Computed values

TiPd5Cu2 (Pbam, #55); r2SCAN meta-GGA; L* value: 85; color coordinate a*: 0.00; b* value: 3; C* value in CIELAB color space: 3
Mg3Ir2In2 (R-3m, #166); r2SCAN meta-GGA; L* value: 80; color coordinate a*: -1; b* value: 7; C* value in CIELAB color space: 7